Simulation summary

homogeneous gas reaction in which Ru(CH2CHCH2)2 oxidatively adds CH3CH2I to afford Ru(CH2CHCH2)2(C2H5)I / r2SCAN-D4//ωB97X-D3(BJ) (remark: the same calculation in ωB97M-V missed its lab check on activation energies; part of the path wasn't followed, so the barrier may be higher; backside and radical paths weren't searched) / activation enthalpy at 298 K (from separated reactants, singlet path) -51.6 kJ/mol